Simulation summary

non-crystalline SiO2 carrying 4.1 OH per nm² of surface, F atom (in a molecule with no bond to the surface; bonded to Cl) of intact adsorbed ClF3, coverage 0.69 per nm² by PBEsol ΔSCF on r²SCAN+rVV10 geometries (remark: its lab check passed, but had no case like this; one small patch, and a learned potential made the glass; the surface is metastable, as it has a lower form; less sure, as electrons probably drifted into a level that the hole pulls down) -> F 1s binding energy (referenced to the vacuum level of the adsorbate-free surface, calibrated to one measured line) 692.94 eV
amorphous Al2O3 with 7.2 F per nm², surface F atom (bonded to Al; 0.4 Å above the adsorbate-free surface's top heavy atom) beside intact adsorbed ClF3, coverage 0.90 per nm² by r²SCAN ΔSCF on r²SCAN+rVV10 geometries (remark: its lab check passed, but had no case like this; one small patch, and a learned potential made the glass; the surface is metastable, as it has a lower form; partly dissociated, with a bond stretched by over 18%; a bond of the surface opens) -> F 1s binding energy (referenced to the vacuum level of the adsorbate-free surface, calibrated to one measured line) 692.18 eV
clean (010)-oriented NiSi surface (Pnma convention, b shorter than a and c), F atom (in BF2; bonded to B; one of 2 alike) of reacted BF3 (split into BF2 (on Si) and F (on Si)), coverage 0.89 per nm² by RPBE ΔSCF on r²SCAN+rVV10 geometries (remark: its lab check passed, but had no case like this; the thin slab distorts; the surface is metastable, as it has a lower form; other products may be lower) -> F 1s BE (vs. E_F, one-point calibration to experiment) 686.31 eV
clean TiN(100), F atom (bonded to W, and to Ti of the surface; one of 4 alike) of intact adsorbed WF6, coverage 0.86 per nm² by RPBE ΔSCF on r²SCAN+rVV10 geometries (remark: its lab check passed, but had no case like this) -> F 1s BE (vs. E_F, one-point calibration to experiment) 684.72 eV
fluorinated m-ZrO2(-111) at a coverage of 18.0 F atoms nm⁻², surface F atom (bonded to Zr; level with the surface's top heavy atom; one of 3 alike) by HSE06 ΔSCF on r²SCAN+rVV10 geometries (remark: its lab check passed, but had no case like this; the surface is metastable, as it has a lower form) -> E_B(F 1s) (E_vac = 0, calibrated to one experimental line) 690.88 eV
bare amorphous InGaZnO4, F atom (bonded to C; F-C 1.35 Å; one of 5 alike) of intact adsorbed hexafluorobutadiene, coverage 0.86 per nm² by PBEsol ΔSCF on r²SCAN+rVV10 geometries (remark: its lab check passed, but had no case like this; one small patch, and a learned potential made the glass; a bond of the surface opens) -> F 1s binding energy (referenced to the vacuum level of the adsorbate-free surface, calibrated to one measured line) 692.44 eV
clean MgO(100), F atom (bonded to Mg of the surface; accepting an H bond from O) of reacted HF (split into F (on Mg) and H (on O)), coverage 0.71 per nm² by PBEsol ΔSCF on r²SCAN+rVV10 geometries (remark: its lab check passed, but had no case like this; other products may be lower) -> F 1s binding energy (referenced to the vacuum level of the adsorbate-free surface, calibrated to one measured line) 688.03 eV
clean Ru(0001) surface, F atom (bonded to Si, and to Ru of the surface) of intact adsorbed SiMe3F, coverage 0.99 per nm² by PBEsol ΔSCF on r²SCAN+rVV10 geometries (remark: its lab check passed, but had no case like this; at best metastable, as a reacted form is lower) -> F 1s BE (vs. E_F, one-point calibration to experiment) 685.82 eV
bare RuAl(110), F atom (bonded to Al and Ru of the surface) of adsorbed atomic F, coverage 1.00 per nm² by RPBE ΔSCF on r²SCAN+rVV10 geometries (remark: its lab check passed, but had no case like this) -> F 1s BE (vs. E_F, one-point calibration to experiment) 684.19 eV
clean CoSi2(111) with the surface stacking sequence Si/Co/Si, F atom (bonded to Si of the surface; one of 2 alike) of reacted F2 (split into 2 × F (on Si)), coverage 0.91 per nm² by r²SCAN ΔSCF on r²SCAN+rVV10 geometries (remark: its lab check passed, but had no case like this; other products may be lower) -> F 1s BE (vs. E_F, one-point calibration to experiment) 684.79 eV
clean W(110) surface, F atom (bonded to Mo; one of 3 alike) of intact adsorbed MoF6, coverage 0.88 per nm² by PBEsol ΔSCF on r²SCAN+rVV10 geometries (remark: its lab check passed, but had no case like this; partly dissociated, with a bond stretched by over 18%; at best metastable, as a reacted form is lower) -> F 1s BE (vs. E_F, one-point calibration to experiment) 683.52 eV
clean C54-TiSi2(001), F atom (in C4F3; bonded to C; one of 3 alike) of reacted hexafluorobutadiene (split into C4F3 (on Si and Ti) and 3 × F (on Ti)), coverage 0.64 per nm² by r²SCAN ΔSCF on r²SCAN+rVV10 geometries (remark: its lab check passed, but had no case like this; the thin slab distorts; the surface is metastable, as it has a lower form; other products may be lower) -> F 1s BE (vs. E_F, one-point calibration to experiment) 686.15 eV